Compound & Space group & Case & Functional & Total energy per atom referenced to zero strain [meV atom⁻¹] & Mean in-plane stress (negative in compression) [GPa] \\
\hline
AgZn₅ & Cmmm, no. 65 & +1.2% biaxial strain in the (001) plane & PET-OMat-S (machine-learned potential) & 0.378 & 0.279 \\
BaSe₂Mo₂O₁₁ & Cmc2₁, no. 36 & +1.5% biaxial strain in the (010) plane & optB88-vdW & 2.299 & 1.676 \\
In2ZrSe3 & P21/m & -2.4% biaxial strain in the (010) plane & rev-vdW-DF2 & 6.575 & -1.658 \\
Zn₄Hg₃Se₃Te₄ & R3m, no. 160 & +1% biaxial strain in the (0001) plane & Stillinger-Weber (force field) & 1.343 & 0.771 \\